Calculated properties

| crystal | space group | theory | computed bandgap [eV] |
|---|---|---|---|
| SrPbC4N4S4 | C2 | optB88-vdW | 2.9 |
| Hg4C4PN7 | P1 | r2SCAN+rVV10 | 2.2 |